DFT results

We ran r2SCAN+rVV10 on the etch step (*O)SiF3 + *Si-F → *O-*Si + SiF4(g) (SiF4 leaving, with a neighbour's F; once the site has reacted with 1 HF) on α-quartz SiO2(0001) with 9.7 F per nm² (1.44 nm² cell) and found that its Si-F distance at the transition state (a bond that the reaction forms) is 1.71 Å, its scissile Si–F bond length in the transition structure is 2.00 angstrom and its scissile Si–O bond length in the transition structure is 1.96 angstrom. We ran r2SCAN on r2SCAN+rVV10 geometries on a C atom (bonded to O and 2 C, and to O of the surface) of intact adsorbed acetylacetone (enol) on hydroxylated (0001) surface of wurtzite ZnO with 5.6 bridging OH groups per nm² (coverage 0.92 per nm²) (remark: the slab has an unscreened polarization field; at best metastable, as a reacted form is lower; a bond of the surface opens) and found that its ground-state q_Bader(C) is 1.09 e, its Bader charge of C with the core hole (hole charge included) is -0.02 e and its ΔN_Bader of the adsorbate (core-hole state minus ground state, overestimates charge transfer) is 0.77. When a tetragonal P4mm PbTiO3(001) slab between two VN(001) contacts held at the same potential (16 cation planes thick, ending in TiO2 below and PbO above, rock-salt VN strained to fit the film, abrupt single-domain model, at the bottom electrode) is calculated with r2SCAN+rVV10 (remark: this method missed its lab check; the electrode is strained by up to 5.3%; sensitive to spin; carriers spilled into the film in r2SCAN+rVV10, so barriers and fields reflect a pinned band edge, not the interface; sensitive to the k-mesh; includes any change in the interface's bonding), the effective screening length of the metal–ferroelectric interface is 0.013 angstrom. When dissolved Sn in TaN in P-6m2 (rich limits set by the pure elements or spontaneous vacancies, ignoring other compounds) is calculated with RPBE on r2SCAN geometries (remark: the same calculation in r2SCAN missed its lab check; may not be converged with the cell's size; this route is in doubt), the activation energy for N-vacancy-mediated diffusion at equilibrium under Ta-rich conditions, referenced to the most stable site is 10.24 eV and the activation energy for N-vacancy-mediated diffusion at equilibrium under N-rich conditions, referenced to the most stable site is 15.91 eV. We ran r2SCAN on HSE06 geometries on S on O's site next to Sc on Hf's site in monoclinic HfO2 in P21/c (charge 0, spin 1/2, on the O site with 3 Hf at a mean 2.08 Å, about C1 symmetry, nucleus: S with 2 O at 2.35 to 2.62 Å, 1 Sc at 2.41 Å and 3 Hf at 2.44 to 2.85 Å, part of the defect and with the most spin) (remark: this charge is never the stable one) and found that its ³³S nuclear quadrupole coupling constant is -31.1 MHz and its local spin population from Voronoi analysis is 0.524 electrons. We ran DD-PBE0 on HSE06 geometries on a substitutional tellurium impurity at the oxygen site in monoclinic ZrO2 (charge -1, spin 1/2, on the O site with 3 Zr at a mean 2.09 Å, about C1 symmetry, nucleus: Zr with 7 O at 2.04 to 2.30 Å, 3.07 Å from the atom with the most spin) (remark: not checked against measurements) and found that its quadrupolar coupling constant of ⁹¹Zr is 4.58 MHz. When a Ga atom (with a share of the trapped electrons; neighbours O at 1.90, 1.91, 1.97 and 2.34 Å; nearest metal Ga at 2.65 Å; 1.53 Å from the defect) at an O vacancy (charge 0; the missing O was bonded to 3 Ga; nearest metals Ga at 1.5 Å, Ga at 1.6 Å, Ga at 2.2 Å, Ga at 3.1 Å and Zn at 3.5 Å) in amorphous Ga-Zn oxide (Ga:Zn = 5:1) is calculated with DFT (r2SCAN) (remark: not checked against measurements; a learned potential made the glass; with the core hole its sign may differ), the Ga 1s XPS binding energy shift (initial-state approximation) referenced to the mean of all Ga sites in the defect-free film is 0.17 eV and the change in the atom's initial-state Ga 1s binding energy on introducing the defect is 0.12 eV. When the etch step (*GeH)(*Si)2Si(OH) + H2O(g) → (*GeH)(*Si)Si(OH)2 + *SiH (H2O breaking the Si-Si back bond) on H-terminated Si0.5Ge0.5(100)-(2×1) with one H per dimer atom (at the Si that starts bonded to O at 1.66, Si at 2.35, Si at 2.36 and Ge at 2.47 Å, whose 2.36 Å bond breaks, 1.22 nm² cell) is calculated with RPBE//r2SCAN+rVV10 (remark: r2SCAN+rVV10 missed its lab check on barriers; one random arrangement of the alloy), the activation energy Ea with respect to the adsorbed reactant state is 1.68 eV, the transition-state energy relative to the separated reactants is 1.54 eV and the reverse barrier is 1.47 eV.